{"compound": "La2Y2N3F3", "space_group": "No. 6", "method": "PBE", "average bond length from La to its 7 closest atoms [Å]": 2.526}